DFT results

Crystal, System, Theory, Remark, Result
α-quartz SiO2(0001) with 9.7 geminal OH groups per nm², "etch step (*O)2SiF(OH) + HF(g) → (*O)SiF2(OH) + *OH (HF breaking the Si-O back bond), lateral cell area of 1.44 nm²", ωB97M-V//r2SCAN+rVV10, not checked against measurements, "adsorption energy before reaction (negative if bound) -0.47 eV; reaction energy (from the separated reactants to the product) -0.06 eV; reaction energy (from the separated reactants to the product, at the best site found) -0.33 eV"
otherwise H-terminated Si(110), "reaction Sb(CH3)3(g) → Sb(CH3)2* + CH3* (dissociative adsorption) at two bonded surface atoms (bare Si and bare Si), 1.25 nm² slab cell", HSE06-D3(BJ)//r2SCAN+rVV10, not checked against measurements, adsorption energy before reaction (negative if bound) -1.58 eV; reaction energy (from the separated reactants to the product) -2.86 eV